Calculated properties

## LiCd2 [Cmcm]
DFT-r2SCAN results
magnetic moment: 0.0 μB per atom

## EuCdSbH [No. 129]
DFT-r2SCAN results
remark: the magnetic order is undecided
magnetic moment: 1.8 μB per atom

## NaLiH<sub>3</sub> [No. 221]
DFT-r2SCAN results
magnetic moment: 0.0 μB per atom

## WMnB<sub>2</sub> [No. 38]
DFT-r2SCAN results
magnetic moment: 0.0 μB per atom

## Hf<sub>3</sub>Nb<sub>2</sub>Si<sub>3</sub> [No. 193]
DFT-PBE results
magnetic moment: 0.0 μB per atom

## Na2FeO4 [Cmcm]
DFT-PBE results
magnetic moment: 0.0 μB per atom

## ThCoB4 [I4/mmm]
DFT-r2SCAN results
remark: the magnetic order is undecided
magnetic moment: 0.1 μB per atom

## Ni2AuF6 [C2/m]
r2SCAN+U results
magnetic moment: 0.3 μB per atom

## B19 VPt [Pmma]
DFT-r2SCAN results
magnetic moment: 0.0 μB per atom

## Gd<sub>2</sub>MgZn [No. 225]
DFT-PBE results
magnetic moment: 3.8 μB per atom

## RbSbTe2 [R-3m]
DFT-r2SCAN results
magnetic moment: 0.0 μB per atom

## LaAgCdCl<sub>6</sub> [No. 147]
r2SCAN+rVV10 results
magnetic moment: 0.0 μB per atom